When intermetallic Ta2NbCo2Cu (space group No. 139) is calculated with HSE12s (remark: doubtful: it includes the strain energy of another functional's geometry), the enthalpy of mixing ΔH_mix from the P4/mmm end members Ta3Co2Cu and Nb3Co2Cu is -15.04 meV per atom.